Simulation summary

monoclinic Ir₃Co₂(101) surface (No. 12) by DFT-r2SCAN → surface energy per unit area 2.66 J m⁻²
tetragonal In₂CuAsS₂ (No. 119) by DFT-r2SCAN → calculated energy band gap 0.00 eV
tetragonal MgSr₂Se₂F₂ (No. 139) by DFT-HSE06 → calculated energy band gap 3.47 eV
triclinic TcSn₄Ti₁₄CeO₄₀ (No. 1) by DFT-r2SCAN → magnetization M 0.00 Bohr magnetons per atom
rhombohedral La₂Sr₂As₃ (No. 166) by r2SCAN+rVV10 → magnetization M 0.00 Bohr magnetons per atom
Mg4Ti3O10 (C2) by DFT-HSE06 → atomic volume 10.9 Å³/atom
AgCu3O4 (Cmmm) by DFT-r2SCAN (remark: the magnetic order is undecided) → magnetization M 0.13 Bohr magnetons per atom
tetragonal CaBaCsH₃S (No. 129) by DFT-r2SCAN → atomic volume 23.7 Å³/atom
orthorhombic UBa₂O₅ (No. 62) by DFT-r2SCAN → formation enthalpy -3.33 eV per atom
rhombohedral ordered Ga₀.₅Al₀.₅As (No. 160) by HSE06+D3 → calculated direct band gap 2.09 eV, calculated band-gap energy (incl. SOC) 1.81 eV, volumetric mass density 4.63 g/cm^3, energy above the lowest-energy combination of other phases 3 meV per atom
tetragonal TaCsTeO₆ (No. 91), elements: metals by DFT-r2SCAN → lowest energy change on exchanging the positions of two dissimilar atoms 0.21 eV
Na7Mg8Au7HfSn3Sb2O28 (P1) by DFT-r2SCAN → magnetization M 0.00 Bohr magnetons per atom
monoclinic NbHfYO₆ (No. 13) by DFT-r2SCAN → volumetric mass density 7.09 g/cm^3, energy above the lowest-energy combination of other phases 35 meV per atom, crystal binding energy relative to isolated atoms 7.31 eV per atom
orthorhombic Cr₄O₅F₂ (No. 20) by r2SCAN+U+rVV10 → magnetization M 0.00 Bohr magnetons per atom
K3Zn2(OH)2F5 (C2) by DFT-r2SCAN → self-trapped hole (STH) binding energy 1.09 eV, separation between the STH level and the top of the valence band 3.26 eV
Cs2TiW2TeO12 (C2/m), neutral O vacancy by DFT-HSE06 → net moment change per monovacancy (ΔM_vac) 0.00 μB